Ru substituting for Si at the coincidence interface of C54 TiSi2(001) with bcc Ta(110), substituting for Si 0.9 Å from the interface plane, one solute atom per 1.18 nm², matched at 6:15 surface cells, rotated by 10.7°, Ta strained by 1.6% and 0.2%, with a the shortest axis and c the longest by r2SCAN (remark: not checked against measurements; an idealized interface, with no sites tried inside the Ta) -> bulk-to-segregation-site energy difference for the solute, substitutional in bulk TiSi2 as reference (negative = exothermic segregation) -1.56 eV
ruthenium substituted on a Ti site at the CSL interface between C54-type TiSi2(001) and bilayer graphene, 0.59 nm² per solute atom, 1:4 surface-cell supercell match, 0.1° in-plane twist, strain of -2.8% and -3.4% applied to graphene, a < b < c by RPBE+D4 (remark: not checked against measurements; an idealized interface, with no sites tried inside the graphene) -> segregation energy at the most stable site, relative to a substitutional site in bulk TiSi2 (negative = favorable segregation) -0.06 eV
Al replacing Si at the coherent interface between C54-TiSi2(001) and O-terminated α-quartz SiO2(0001), substituting on the most compressed Si site, one solute atom per 0.59 nm², matched at 1:1 surface cells, rotated by 0.1°, SiO2 strained by -2.9% and -3.4%, with a the shortest axis and c the longest by r2SCAN (remark: not checked against measurements; an idealized interface, with no sites tried inside the SiO2) -> bulk-to-segregation-site energy difference for the solute, substitutional in bulk TiSi2 as reference (negative = exothermic segregation) -1.35 eV
Ni substituting for Ti at the (131) twin boundary in C54 TiSi2, substituting on the most compressed Ti site, one solute atom per 0.73 nm², with a the shortest axis and c the longest by r2SCAN (remark: not checked against measurements) -> bulk-to-segregation-site energy difference for the solute, substitutional in bulk TiSi2 as reference (negative = exothermic segregation) 0.24 eV